{"formula": "Mn2PtSn", "sg": "F-43m", "xc": "DFT-PBEsol", "remark": "not the ground state", "bulk modulus [GPa]": 67}
{"formula": "AgInSc2", "sg": "Pmmm", "xc": "MACE-MPA-0 (machine-learned potential)", "bulk modulus [GPa]": 65}
{"formula": "As3CsMg4", "sg": "P4/mmm", "xc": "DFT-r2SCAN", "bulk modulus [GPa]": 30}
{"formula": "Co6HfSc4Zr", "sg": "I4/mmm", "xc": "MACE-MPA-0 (machine-learned potential)", "bulk modulus [GPa]": 122}
{"formula": "Cd3MgS3Te", "sg": "P3m1", "xc": "PET-OMAD-S (machine-learned potential)", "bulk modulus [GPa]": 52}
{"formula": "Al2MgPdPt2Zr3", "sg": "Amm2", "xc": "PET-OMat-S (machine-learned potential)", "bulk modulus [GPa]": 129}
{"formula": "MoN2Ti2V", "sg": "Imm2", "xc": "DFT-PBEsol", "bulk modulus [GPa]": 213}
{"formula": "AgMgZr", "sg": "P4/nmm", "xc": "EAM (force field)", "remark": "doubtful: it relaxed to a cell whose proportions differ from the given one's by over 8%", "bulk modulus [GPa]": 68}
{"formula": "CN2TaTi2", "sg": "Imm2", "xc": "DFT-PBEsol", "bulk modulus [GPa]": 305}
{"formula": "Br2GdH", "sg": "P63/mmc", "xc": "rVV10", "bulk modulus [GPa]": 31}
{"formula": "Al2MoRhRu2", "sg": "P4mm", "xc": "DFT-PBEsol", "bulk modulus [GPa]": 244}
{"formula": "AuCuPd2", "sg": "P4/mmm", "xc": "PET-OMat-S (machine-learned potential)", "bulk modulus [GPa]": 149}
{"formula": "BIn2OZr4", "sg": "P-3m1", "xc": "DFT-PBEsol", "bulk modulus [GPa]": 116}
{"formula": "CaMg2Te3", "sg": "Immm", "xc": "DFT-PBEsol", "bulk modulus [GPa]": 46}
{"formula": "Al3CuP2Se2", "sg": "P-4m2", "xc": "DFT-PBEsol", "bulk modulus [GPa]": 80}
{"formula": "Ca3OSi", "sg": "Imma", "xc": "DFT-PBEsol", "bulk modulus [GPa]": 64}
{"formula": "YAgGa2Al", "sg": "I-4m2", "xc": "DFT-r2SCAN", "bulk modulus [GPa]": 91}
{"formula": "CoPTi4", "sg": "I422", "xc": "DFT-PBEsol", "bulk modulus [GPa]": 159}
{"formula": "Al3As5GaIn", "sg": "Imm2", "xc": "DFT-PBEsol", "bulk modulus [GPa]": 68}
{"formula": "Cd2HgS4Zn", "sg": "P-42m", "xc": "PET-OMat-S (machine-learned potential)", "bulk modulus [GPa]": 56}
{"formula": "AsCsZn", "sg": "P4/nmm", "xc": "DFT-PBEsol", "bulk modulus [GPa]": 18}
{"formula": "BaWS4", "sg": "I41/a", "xc": "PBE0+SOC", "bulk modulus [GPa]": 30}
{"formula": "GeTaV", "sg": "I4/mmm", "xc": "MACE-MPA-0 (machine-learned potential)", "bulk modulus [GPa]": 197}
{"formula": "CoCu8", "sg": "I4/mmm", "xc": "DFT-PBEsol", "bulk modulus [GPa]": 173}
{"formula": "palladium dioxide (PdO2)", "sg": "P-3m1", "xc": "PET-MAD-S 1.6+D3(BJ) (machine-learned potential)", "bulk modulus [GPa]": 74}
{"formula": "CuHf2Sb3", "sg": "P-4m2", "xc": "PET-OMAD-S (machine-learned potential)", "bulk modulus [GPa]": 97}
{"formula": "In3Al2P4Bi", "sg": "R3m", "xc": "DFT-PBEsol", "bulk modulus [GPa]": 63}
{"formula": "ordered Hf0.25Zr0.75Pd2", "sg": "Immm", "xc": "PET-MAD-S 1.6 (machine-learned potential)", "bulk modulus [GPa]": 147}
{"formula": "Br2H2I3In", "sg": "P1", "xc": "MACE-MPA-0+D3(BJ) (machine-learned potential)", "bulk modulus [GPa]": 6}
{"formula": "NiIn2", "sg": "I4/mcm", "xc": "DFT-PBEsol", "bulk modulus [GPa]": 90}
{"formula": "AgCu3Al2", "sg": "Cmmm", "xc": "DFT-PBEsol", "bulk modulus [GPa]": 137}
{"formula": "Rb2CN2", "sg": "C2/m", "xc": "DFT-PBEsol", "bulk modulus [GPa]": 29}